Calculated properties

Pd8Ga2Ge (#71) | DFT-r2SCAN | ε2^inter(3 eV) 10 | ε2^inter(5 eV) 5.9
YScPd2Ga2 (#164) | DFT-r2SCAN | ε2^inter(0.5 eV) 64 | ε2^inter(0.75 eV) 28 | ε2^inter(1 eV) 24 | ε2^inter(1.25 eV) 23 | ε2^inter(1.5 eV) 15 | ε2^inter(2 eV) 12
La2Rh4AuSn3 (#115) | DFT-r2SCAN | ε2^inter(0.5 eV) 76 | ε2^inter(0.75 eV) 45 | ε2^inter(1 eV) 36 | ε2^inter(1.25 eV) 27 | ε2^inter(1.5 eV) 20 | ε2^inter(2 eV) 17
Ni6PtSb (#225) | DFT-r2SCAN | ε2^inter(3 eV) 10 | ε2^inter(5 eV) 7.1
Ca7Sn3N2 (#65) | DFT-r2SCAN | ε2^inter(3 eV) 12 | ε2^inter(5 eV) 5.4
Tl3Ca2CeSe6 (C2/m) | r2SCAN+rVV10 | ε2^inter(0.5 eV) 5.7 | ε2^inter(0.75 eV) 4.9 | ε2^inter(1 eV) 4.6 | ε2^inter(1.25 eV) 6.7 | ε2^inter(1.5 eV) 6.4 | ε2^inter(2 eV) 5.6
Y4PtAg3 (#123) | DFT-r2SCAN | ε2^inter(3 eV) 5.1 | ε2^inter(5 eV) 8.0
NbVMo6 (#38) | DFT-r2SCAN | ε2^inter(3 eV) 21 | ε2^inter(5 eV) 18
YSc2S2 (#166) | DFT-r2SCAN | ε2^inter(0.5 eV) 52 | ε2^inter(0.75 eV) 42 | ε2^inter(1 eV) 34 | ε2^inter(1.25 eV) 24 | ε2^inter(1.5 eV) 17 | ε2^inter(2 eV) 9.7
Ba4Pd2Pt (#122) | DFT-r2SCAN | ε2^inter(0.5 eV) 32 | ε2^inter(0.75 eV) 17 | ε2^inter(1 eV) 17 | ε2^inter(1.25 eV) 16 | ε2^inter(1.5 eV) 12 | ε2^inter(2 eV) 9.1
NiRhSn2 (#58) | DFT-r2SCAN | ε2^inter(0.5 eV) 79 | ε2^inter(0.75 eV) 29 | ε2^inter(1 eV) 29 | ε2^inter(1.25 eV) 22 | ε2^inter(1.5 eV) 17 | ε2^inter(2 eV) 11
La3Pd20Ge6 (#225) | DFT-r2SCAN | ε2^inter(3 eV) 13 | ε2^inter(5 eV) 6.9
Ba2CaPd3Sb4 (#115) | r2SCAN+rVV10 | ε2^inter(3 eV) 11 | ε2^inter(5 eV) 6.6
Ca2LaMg5 (#139) | DFT-r2SCAN | ε2^inter(0.5 eV) 66 | ε2^inter(0.75 eV) 56 | ε2^inter(1 eV) 34 | ε2^inter(1.25 eV) 25 | ε2^inter(1.5 eV) 20 | ε2^inter(2 eV) 18
ordered ZrGe0.5Si0.5Te (#115) | r2SCAN+rVV10 | ε2^inter(3 eV) 15 | ε2^inter(5 eV) 13
Sc3BiPO (#11) | DFT-r2SCAN | ε2^inter(0.5 eV) 20 | ε2^inter(0.75 eV) 13 | ε2^inter(1 eV) 8.2 | ε2^inter(1.25 eV) 5.8 | ε2^inter(1.5 eV) 5.8 | ε2^inter(2 eV) 9.7
LaMg5Ni2 (#71) | DFT-r2SCAN | ε2^inter(0.5 eV) 102 | ε2^inter(0.75 eV) 59 | ε2^inter(1 eV) 31 | ε2^inter(1.25 eV) 23 | ε2^inter(1.5 eV) 19 | ε2^inter(2 eV) 17
ordered Hf0.5Ti0.5In (#123) | DFT-r2SCAN | ε2^inter(0.5 eV) 46 | ε2^inter(0.75 eV) 33 | ε2^inter(1 eV) 31 | ε2^inter(1.25 eV) 25 | ε2^inter(1.5 eV) 21 | ε2^inter(2 eV) 16
Ti6Nb2Mo (P-3m1) | DFT-r2SCAN | ε2^inter(3 eV) 17 | ε2^inter(5 eV) 9.7
PtSc6S4 (#63) | DFT-r2SCAN | ε2^inter(0.5 eV) 65 | ε2^inter(0.75 eV) 39 | ε2^inter(1 eV) 32 | ε2^inter(1.25 eV) 27 | ε2^inter(1.5 eV) 17 | ε2^inter(2 eV) 9.7
Nd2Ru3Ge5 (Ibam) | DFT-r2SCAN | ε2^inter(3 eV) 14 | ε2^inter(5 eV) 11
Zr3NiP2 (#62) | DFT-r2SCAN | ε2^inter(3 eV) 13 | ε2^inter(5 eV) 11
iron disilicide (#225) | DFT-r2SCAN | ε2^inter(0.5 eV) 58 | ε2^inter(0.75 eV) 41 | ε2^inter(1 eV) 44 | ε2^inter(1.25 eV) 38 | ε2^inter(1.5 eV) 17 | ε2^inter(2 eV) 7.0
LiTa3B8 (P6/mmm) | DFT-r2SCAN | ε2^inter(0.5 eV) 25 | ε2^inter(0.75 eV) 30 | ε2^inter(1 eV) 47 | ε2^inter(1.25 eV) 29 | ε2^inter(1.5 eV) 23 | ε2^inter(2 eV) 15
MgNb2Ir3 (#123) | DFT-r2SCAN | ε2^inter(0.5 eV) 65 | ε2^inter(0.75 eV) 45 | ε2^inter(1 eV) 21 | ε2^inter(1.25 eV) 14 | ε2^inter(1.5 eV) 18 | ε2^inter(2 eV) 26
YPt9Sn2 (#123) | DFT-r2SCAN | ε2^inter(3 eV) 17 | ε2^inter(5 eV) 9.2
Mg4Pd3 (#148) | DFT-r2SCAN | ε2^inter(3 eV) 7.8 | ε2^inter(5 eV) 4.2
Ca2MgCu3Sn4 (#115) | DFT-r2SCAN | ε2^inter(3 eV) 16 | ε2^inter(5 eV) 5.8
La2Ir3GaAl4 (#115) | DFT-r2SCAN | ε2^inter(3 eV) 13 | ε2^inter(5 eV) 7.6
CaPdBi (Pnma) | DFT-r2SCAN | ε2^inter(3 eV) 14 | ε2^inter(5 eV) 5.5
Cu3Zn4 (#176) | DFT-r2SCAN | ε2^inter(0.5 eV) 97 | ε2^inter(0.75 eV) 26 | ε2^inter(1 eV) 16 | ε2^inter(1.25 eV) 8.4 | ε2^inter(1.5 eV) 6.4 | ε2^inter(2 eV) 4.2
Ag2V3TeS6 (#38) | DFT-r2SCAN | ε2^inter(3 eV) 9.1 | ε2^inter(5 eV) 11